Simulation summary

| Compound | Symmetry | Case | Method | Remark | Result |
|---|---|---|---|---|---|
| tetragonal Tb4As3S | #139 | - | RPBE | - | energy of nitrogen adsorption with the revised Perdew–Burke–Ernzerhof (RPBE) functional 0.80 eV |
| (010) orthorhombic MgTi4N5 surface | #71 | - | RPBE | - | energy of nitrogen adsorption with the revised Perdew–Burke–Ernzerhof (RPBE) functional 1.13 eV |
| (001) orthorhombic Y5Ge4 surface | #64 | - | RPBE | - | energy of nitrogen adsorption with the revised Perdew–Burke–Ernzerhof (RPBE) functional -1.47 eV; RPBE adsorption energy of NH -1.55 eV; E_ads(N) − E_ads(NH) (RPBE) 0.08 eV |
| (010) orthorhombic Sc4P3Se surface | #65 | - | RPBE | - | energy of nitrogen adsorption with the revised Perdew–Burke–Ernzerhof (RPBE) functional 0.64 eV |
| CaFe2P2 | I4/mmm | (001) surface | RPBE | relaxed again to a c axis 9% shorter than its try's | energy of nitrogen adsorption with the revised Perdew–Burke–Ernzerhof (RPBE) functional 0.36 eV |
| (10-11) rhombohedral Ca2RuZn3 surface | #166 | - | RPBE | - | energy of nitrogen adsorption with the revised Perdew–Burke–Ernzerhof (RPBE) functional 0.24 eV |
| DyCuSi | P63/mmc | (10-12) surface | RPBE | - | energy of nitrogen adsorption with the revised Perdew–Burke–Ernzerhof (RPBE) functional -0.71 eV |
| (001) orthorhombic Ca4Zn3Al surface | #25 | - | RPBE | - | energy of nitrogen adsorption with the revised Perdew–Burke–Ernzerhof (RPBE) functional -0.59 eV |
| (010) orthorhombic Th2CoC surface | #63 | - | RPBE | - | energy of nitrogen adsorption with the revised Perdew–Burke–Ernzerhof (RPBE) functional -1.16 eV |
| orthorhombic ScTi4N5 | #71 | - | RPBE | - | energy of nitrogen adsorption with the revised Perdew–Burke–Ernzerhof (RPBE) functional 1.22 eV |
| (101) tetragonal ThFeC surface | #131 | - | RPBE | - | energy of nitrogen adsorption with the revised Perdew–Burke–Ernzerhof (RPBE) functional -1.06 eV |
| (110) cubic Mn2FeSi surface | #216 | - | RPBE | - | energy of nitrogen adsorption with the revised Perdew–Burke–Ernzerhof (RPBE) functional -1.22 eV |
| (100) orthorhombic CaCo2Si3 surface | #63 | - | RPBE | - | energy of nitrogen adsorption with the revised Perdew–Burke–Ernzerhof (RPBE) functional -1.39 eV |
| (10-12) trigonal Y3P2Te surface | #164 | - | RPBE | - | energy of nitrogen adsorption with the revised Perdew–Burke–Ernzerhof (RPBE) functional 0.11 eV |
| (102) tetragonal MnCoAl2 surface | #123 | - | RPBE | - | energy of nitrogen adsorption with the revised Perdew–Burke–Ernzerhof (RPBE) functional -0.66 eV |
| (110) tetragonal Tb5Zn4Tl surface | #123 | - | RPBE | - | energy of nitrogen adsorption with the revised Perdew–Burke–Ernzerhof (RPBE) functional -0.98 eV |
| (103) tetragonal Mn2FeAl3 surface | #123 | - | RPBE | - | energy of nitrogen adsorption with the revised Perdew–Burke–Ernzerhof (RPBE) functional -0.57 eV |
| Sb2Se3 | P-31m | (0001) surface | RPBE | - | energy of nitrogen adsorption with the revised Perdew–Burke–Ernzerhof (RPBE) functional 2.68 eV |
| (101) orthorhombic ThNi surface | #62 | - | RPBE | - | energy of nitrogen adsorption with the revised Perdew–Burke–Ernzerhof (RPBE) functional -2.79 eV |
| (0001) rhombohedral La4Ir2Br surface | #166 | - | RPBE | - | energy of nitrogen adsorption with the revised Perdew–Burke–Ernzerhof (RPBE) functional -0.61 eV |
| (10-11) hexagonal HfB2 surface | - | slab: large | RPBE | - | energy of nitrogen adsorption with the revised Perdew–Burke–Ernzerhof (RPBE) functional -1.38 eV |
| (110) half-Heusler NbCoSb surface | - | - | RPBE | - | energy of nitrogen adsorption with the revised Perdew–Burke–Ernzerhof (RPBE) functional -1.11 eV |
| (201) orthorhombic ScTi3N4 surface | #65 | - | RPBE | - | energy of nitrogen adsorption with the revised Perdew–Burke–Ernzerhof (RPBE) functional 1.25 eV |
| (001) stannite Cu2HgSnTe4 surface | - | - | RPBE | relaxed again to a volume 9% larger than its try's | energy of nitrogen adsorption with the revised Perdew–Burke–Ernzerhof (RPBE) functional 2.61 eV |